## rhombohedral O<sub>4</sub>Sc<sub>2</sub>Zn (R3m)
mBJ results
calculated largest E<sub>g</sub> near the Fermi energy: 3.871 eV
calculated HOMO-LUMO energy gap ΔE<sub>HL</sub>: 3.871 eV